Crystal  Space group  System  Theory  Calculated band gap [eV]
Ba<sub>4</sub>Hf<sub>3</sub>O<sub>10</sub>  I4/mmm  -  HSE  5.15
AlGa<sub>3</sub>S<sub>4</sub>Br<sub>4</sub>  Cm  fixed AlGa<sub>3</sub>S<sub>4</sub>I<sub>4</sub> cell  evGW@r2SCAN  5.33